Computed values

tetragonal (P42/nmc) phase of HfO2 doped with Mg on 6.25% of cation sites, with 3.12% of the O sites vacant for charge compensation, clamped to the polar phase's (001) plane at 0% biaxial strain, in its own lowest orientation, one quasi-random Hf30Mg2O62 cell
functional: r2SCAN+rVV10
remark: the tetragonal cell is distorted, and is tetragonal only on average
effective coordination number of magnesium: 4.9
average bond length of Mg: 2.047 Å
effective coordination number of hafnium: 6.6
average bond length of Hf: 2.130 Å
effective coordination number of oxygen: 3.4
average bond length of O: 2.127 Å

gaseous Hf(NMe2)(OH), name: (dimethylamido)(hydroxo)hafnium
functional: ωB97X-D3(BJ)
Hirshfeld partial charge on hafnium: 0.38 e
sum of Hirshfeld atomic charges in the dimethylamido ligand: -0.16 e
OH group charge (Hirshfeld): -0.21 e

polar orthorhombic (Pca21) Hf0.75Zr0.25O2 with Al on 12.5% of the cation sites and compensating vacancies on 3.12% of the O sites, stress-free, one quasi-random Hf21Zr7Al4O62 cell
functional: r2SCAN+rVV10
mean Bader charge on Al atoms: 2.59 e
mean Bader charge on Hf atoms: 2.72 e
mean Bader charge on Zr atoms: 2.69 e
mean Bader charge on O atoms: -1.39 e

α-quartz silicon dioxide (P3_221, no. 154), nearest-neighbor F(O)–H(i) pair, charge 0, C1 symmetry, local vibrational mode: the 4th highest of 4, a bend or wag of H across its bond to Si, in a phonon gap
functional: DFT-r2SCAN
remark: its lab check passed, but had no case like this
isotopic shift Δν in the harmonic approximation (³⁰Si relative to ²⁸Si at a site 1.44 Å from the H of the defect): -2.6 1/cm

amorphous Al2O3 with 7.2 OH/nm², reaction [C4H7O2]* + MoCl5 → Cl* + [C4H7O2]MoCl4* at a full inhibitor layer of butanoic acid (bound by nPrCOOH + OH* → C4H7O2* + H2O; 4.5 per nm²), less one molecule per cell,, 1.11 nm² cell
functional: r2SCAN+rVV10
remark: not checked against measurements; an unconfirmed saddle; one patch of a glass that a learned potential made; the reference layer relaxed to a lower form; the slab has a lower form
transition-state energy relative to the separated reactants: 0.48 eV
activation barrier from the adsorbed state: 1.94 eV

zinc-blende SiGe (F-43m, no. 216), Hg(Si) defect, an ordered alloy, net spin 2 μB at charge 0 and 1 μB at charge -1
functional: HISS
remark: the spin is unsure; such values missed their lab check
emission bandwidth at 0 K for hole capture by a center of charge -1: 0.09 eV

H at the [1-10] Σ11 (113) symmetric tilt grain boundary in bcc Mo, one solute atom per 0.99 nm²
functional: RPBE
remark: only its sign in r2SCAN was checked against measurements
Rice-Wang change in cleavage work per impurity atom (negative when embrittling), impurity at its minimum-energy site on either cleaved surface: -0.65 eV

Mg + Zn system (two neutral atoms in free space), lowest electronic state found, head-on collision, by centre-of-mass energy
functional: scalar-relativistic ωB97M-V
remark: not checked against measurements
r_min(E = 1 eV): 2.296 Å
r_min(E = 3 eV): 1.931 Å
r_min(E = 10 eV): 1.514 Å
r_min(E = 30 eV): 1.169 Å
r_min(E = 100 eV): 0.887 Å
r_min(E = 300 eV): 0.667 Å